When the Pm-3m VIr3(111)/P63/mmc LiO(0001) interface is calculated with r²SCAN+rVV10 (remark: this method failed a lab check: work of separation), the work of separation is 0.71 J/m².
We ran r²SCAN+rVV10 on the interface between Tl(0001) and V2C(111) (ζ-Fe2N structure) and found that its work of separation is 1.84 J/m², its work of adhesion (at most twice the metal's surface energy) is 0.94 J/m², its contact angle is 0 degrees and its spacing is 1.61 Å.
We ran r²SCAN+rVV10 on the Fm-3m RbI(110)/P4mm PbTiO3(210) interface and found that its work of separation is 0.61 J/m², its shortest distance across is 2.73 Å and its interface dipole is -0.66 eV.
When Pm-3m RbAu(110) on Pnma LaScO3(100) is calculated with r²SCAN+rVV10, the work of separation is 0.87 J/m², the shortest distance across is 2.82 Å and the interface dipole is -1.22 eV.
When the Pm-3m LaPd3(100)/Pm-3m Cu3Au(100) interface is calculated with r²SCAN+rVV10, the work of separation is 3.67 J/m², the shortest distance across is 2.53 Å and the contact potential is 0.14 eV.
When the P42/mnm TiO2(110)/F-43m CdSe(110) interface is calculated with r²SCAN+rVV10, the work of separation is 0.28 J/m², the shortest distance across is 2.48 Å and the interface dipole is -0.49 eV.
We ran r²SCAN+rVV10 on the interface between Ti(0001) and C-terminated Ti3AlC(001) (antiperovskite structure) and found that its work of separation is 4.00 J/m², its work of adhesion (at most twice the metal's surface energy) is 4.00 J/m², its contact angle is 48 degrees and its spacing is 1.78 Å.
When the I4/m Hf5Te4(110)/Pm-3m ScAl3(100) interface is calculated with r²SCAN+rVV10, the work of separation is 1.42 J/m², the shortest distance across is 2.77 Å and the contact potential is -0.95 eV.
When Pm-3m YbPd(111) on P63mc CdSe(10-10) is calculated with r²SCAN+rVV10 (remark: this method failed a lab check: work of separation), the work of separation is 1.60 J/m².
When the Pm-3m VIr3(100)/Imma Zn2SnO4(001) [spinel (100)] interface is calculated with r²SCAN+rVV10 (remark: this method failed a lab check: work of separation), the work of separation is 2.72 J/m².
When the P42/mnm RuIn3(101)/Pmc21 ScAlN2(110) [wurtzite (10-10)] interface is calculated with r²SCAN+rVV10, the work of separation is 1.67 J/m², the shortest distance across is 2.14 Å and the interface dipole is 1.47 eV.
We ran r²SCAN+rVV10 on the interface between Os(0001) and N-terminated Ta2N(−12−11) (ε-Fe2N structure) and found that its work of separation is 4.36 J/m², its work of adhesion (at most twice the metal's surface energy) is 4.36 J/m², its contact angle is 79 degrees and its spacing is 1.57 Å.
We ran r²SCAN+rVV10 on the P-1 In4Sn3O12(01-1)/P-3m1 ZrS2(0001) interface and found that its work of separation is 0.72 J/m², its shortest distance across is 1.94 Å and its interface dipole is 0.13 eV.
When C2/m Hf2Te(001) on P42/ncm AuI(001) is calculated with r²SCAN+rVV10 (remark: this method failed a lab check: work of separation), the work of separation is 0.48 J/m².
When the interface between Tl(0001) and C(001) (diamond structure) is calculated with r²SCAN+rVV10 (remark: this method failed its lab check), the work of separation is 1.22 J/m², the work of adhesion (at most twice the metal's surface energy) is 0.94 J/m² and the contact angle is 0 degrees.
We ran r²SCAN+rVV10 on the F-43m BP(110)/Cmc21 BaMgF4(010) interface and found that its work of separation is 0.31 J/m², its shortest distance across is 1.48 Å and its interface dipole is 1.69 eV.